First-principles data

Crystal	Space group	Functional	Enthalpy of mixing ΔH_mix from the F4̄3m end members MgTe and MgS [meV atom⁻¹]
ordered MgTe₀.₂₅S₀.₇₅	P4̄3m	vdW-DF2	49.67